Computed values

HSE06 gives Fe incorporated on the Y sublattice (FeY) in cubic yttrium oxide (Ia-3) (in its lowest form at each charge) (remark: not checked against measurements) a relaxation volume in charge state 0 of -11.8 Å^3.
DD-r2SCAN gives a Sn–Lu defect pair (SnHf–LuHf) in baddeleyite-type hafnium oxide (in its lowest form at each charge) (remark: not checked against measurements) a relaxation volume in charge state 0 of 7.4 Å^3.
DD-r2SCAN predicts that an interstitial In atom (In(i)) in aluminum arsenide (AlAs) (in the lowest form on its migration path) (remark: a rival form or path lies close; not checked against measurements) has a defect relaxation volume in charge state +1 at E_F = E_VBM of 24.5 Å^3 and a defect relaxation volume in charge state +1 at E_F = E_CBM of 21.6 Å^3.
DD-r2SCAN predicts that As on Si's site next to Pt on Si's site in diamond cubic Si (Fd-3m) (in its lowest form at each charge) has a relaxation volume in charge state 0 of 0.4 Å^3, a lowest (most negative or least positive) strain derivative of the formation energy among defect orientations, (001) biaxial tension, q = 0 of -58 meV/%, a maximum dE_f/dε over defect orientations for biaxial tensile strain in the (001) plane, charge state 0 of 24 meV/%, a lowest slope of formation energy vs. tensile strain among defect orientations, uniaxial stress along [110], charge 0 of -52 meV/% and a highest slope of formation energy vs. tensile strain among defect orientations, uniaxial stress along [110], charge 0 of 71 meV/%.
DD-r2SCAN gives a Zn–Ca defect pair (ZnAl–CaAl) in α-alumina (in its lowest form at each charge) (remark: not checked against measurements) a relaxation volume in charge state 0 of 17.9 Å^3, a slope of the defect formation energy versus biaxial strain in the (001) plane (tensile positive) for charge state 0 of -516 meV/%, a lowest slope of formation energy vs. tensile strain among defect orientations, uniaxial stress along [100], charge 0 of -261 meV/% and a highest slope of formation energy vs. tensile strain among defect orientations, uniaxial stress along [100], charge 0 of -133 meV/%.
HSE06 predicts that interstitial Li in wurtzite BeO (P63mc) (in the lowest form on its migration path) (remark: not checked against measurements) has a defect relaxation volume in charge state +1 at E_F = E_VBM of 5.0 Å^3 and a defect relaxation volume in charge state +1 at E_F = E_CBM of 13.0 Å^3.
HSE06 gives a Be–Be defect pair (BeC–BeC) in cubic diamond (carbon) (in its lowest form at each charge) a defect relaxation volume in charge state -2 at E_F = E_VBM of 7.6 Å^3, a defect relaxation volume in charge state -2 at E_F = E_CBM of 5.9 Å^3, a sensitivity of the defect formation energy to biaxial tensile strain in the (001) plane, charge state -2, electron chemical potential at the VBM of -391 meV/%, a strain sensitivity of the defect formation energy under [110] uniaxial tensile stress, signed minimum over orientations (q = -2, Fermi level at VBM) of -278 meV/% and a maximum strain derivative of the defect formation energy over orientations, uniaxial tension along [110], charge state -2, Fermi level at the VBM of -109 meV/%.
r2SCAN predicts that Nb incorporated on the Ga sublattice (NbGa) in CuAu-I ordered In0.5Ga0.5As (an ordered alloy, in its lowest form at each charge) (remark: not checked against measurements) has a relaxation volume in charge state 0 of 7.9 Å^3, a slope of the defect formation energy versus biaxial strain in the (001) plane (tensile positive) for charge state 0 of -46 meV/% and a formation-energy slope versus tensile strain under uniaxial stress along [100] of the tetragonal cell, q = 0 of -23 meV/%.
r2SCAN gives a pair made of an interstitial H atom and vanadium incorporated on the Si sublattice in 4H-silicon carbide (P6_3mc) (in its lowest form at each charge) (remark: not checked against measurements) a relaxation volume in charge state 0 of 7.9 Å^3, a slope of the defect formation energy versus biaxial strain in the (001) plane (tensile positive) for charge state 0 of -251 meV/%, a lowest slope of formation energy vs. tensile strain among defect orientations, uniaxial stress along [100], charge 0 of -106 meV/% and a highest slope of formation energy vs. tensile strain among defect orientations, uniaxial stress along [100], charge 0 of -98 meV/%.
r2SCAN predicts that a Mg–C defect pair (MgHf–CO) in ordered Hf0.5Zr0.5O2 (Pc) (an ordered alloy, in its lowest form at each charge) (remark: not checked against measurements) has a defect relaxation volume in charge state -2 at E_F = E_VBM of 7.4 Å^3, a defect relaxation volume in charge state -2 at E_F = E_CBM of 3.2 Å^3, a sensitivity of the defect formation energy to biaxial tensile strain in the (001) plane, charge state -2, electron chemical potential at the VBM of -56 meV/% and a dE^f/dε under [100] uniaxial tension, charge state -2, E_F = E_V of 115 meV/%.
r2SCAN predicts that Pb on Zn's site in zinc-blende ZnSe (F-43m) (in its lowest form at each charge) (remark: not checked against measurements) has a defect relaxation volume in charge state +2 at E_F = E_VBM of 25.8 Å^3, a defect relaxation volume in charge state +2 at E_F = E_CBM of 46.9 Å^3, a sensitivity of the defect formation energy to biaxial tensile strain in the (001) plane, charge state +2, electron chemical potential at the VBM of -87 meV/% and a dE^f/dε under [110] uniaxial tension, charge state +2, E_F = E_V of -44 meV/%.
HSE06 gives a Hf–Hf defect pair (HfSi–HfSi) in beta-silicon nitride (in its lowest form at each charge) (remark: not checked against measurements) a defect relaxation volume in charge state -1 at E_F = E_VBM of 25.2 Å^3 and a defect relaxation volume in charge state -1 at E_F = E_CBM of 23.0 Å^3.